Calculated properties

Within PBE0-D3(BJ)//ωB97X-D3(BJ), the gas-phase dissociative electron attachment e⁻ + PhSH → Ph⁻ + SH (parent molecule: benzenethiol) (remark: not checked against measurements) is found to have an E_th (thermochemical, 0 K) of 2.77 eV. F on C's site next to interstitial F in 4H-SiC (space group P63mc) (4H polytype, charge +1, spin 1/2, on the quasi-cubic site of C, about C1 symmetry, nucleus: F with 2 Si at 1.76 to 1.80 Å, part of the defect, 2.95 Å from the atom with the most spin) was studied in r2SCAN on HSE06 geometries (remark: probably depends on the cell's size; in a test radical the isotropic part was over 25% off the all-electron value), where its ¹⁹F isotropic hyperfine interaction A_iso equals 842 MHz and its anisotropic ¹⁹F hyperfine constant b (A∥ = a + 2b) equals -7.33 MHz. Within LDA, anatase TiO2:Ga,Ta (1 Ga and 1 Ta at Ti sites, 8-formula-unit cell) (lowest arrangement found, stress-free) (remark: the same calculation in r2SCAN+rVV10 missed its lab check; these methods wrongly put other TiO2 phases below rutile) is found to have a ΔE_tot w.r.t. the rutile-type phase of -20.7 meV per formula unit. the reaction Pt(CH3)2(cod)(g) + 1/2 Si2Cl6(g) → PtSi(s) + CH2CHCCH(g) + 1/2 C2H4(g) + 3/2 C2H2(g) + 2 CH3(g) + 3 HCl(g) (cod: 1,5-cyclooctadiene) was studied in ωB97M(2) with measured sublimation enthalpies and rev-vdW-DF2's formation energy of the solid (remark: the same calculation in ωB97M-V missed its lab check), where its Δ_rH(298 K) equals 9.72 eV. (La, Na) co-doped SrTiO3 perovskite (1 La and 1 Na on Sr sites per 4 f.u.) (lowest arrangement found, stress-free, space group Amm2, pseudocubic axes a ≤ b ≤ c, single domain at 0 K and fixed strain) was studied in LDA (remark: the same calculation in r2SCAN+rVV10 missed its lab check; functionals disagree on how polar it is; the soft mode is very sensitive to the pseudopotentials; the cell is polar, so this may be a frozen ferroelectric's response; omits the quantum motion that keeps real SrTiO3 non-polar), where its differential permittivity along b averaged over fields from −1 to +1 MV/cm equals 180, its induced dielectric polarization P_ind (E ∥ b, 1 MV/cm) equals 15.86 μC cm⁻² and its stored energy density U under an electric field of 1 MV/cm along b equals 6.20 J/cm³. Within PBEsol, a single W adatom on Si0.5Ge0.5(100)-(2×1), with one H on each dimer atom (including any reaction with the surface) (remark: the same calculation in r2SCAN+rVV10 missed its lab check; it reacts with the surface, and a lower structure may well be missing) is found to have an adatom binding energy E_b, free-atom reference (positive = bound) of 5.47 eV. Within r2SCAN, interstitial H near the monoclinic ZrO2(001)/amorphous SiO2 interface (4.7 Å into the monoclinic ZrO2 from interface 1, bonded to 1 O at charge +1, bonded to 3 Zr at charge -1, Fermi level at the VBM of monoclinic ZrO2, against H2 molecules) (remark: one site in one model; not checked against measurements) is found to have an E_form(q = +1) of -1.96 eV and an E_form(q = -1) of 4.45 eV. Within r2SCAN, an H atom (neighbours Zn at 1.63 Å (which has 2 O), In at 1.97 Å (5 O); nearest O at 2.86 and 2.88 Å) at an O vacancy holding one H (charge 0; as H on metal; the missing O was bonded to 2 In and 1 Zn; nearest metals Zn at 1.7 Å, In at 2.3 Å, In at 2.4 Å, Ga at 3.2 Å and Ga at 3.7 Å) in low-density non-crystalline InGaZnO4 (mass density 4.75 g/cm³) (remark: a learned potential made the glass; this form is never the stable one in HSE06) is found to have a N_s↑ − N_s↓ in the atom's PAW sphere of 0.024 electrons.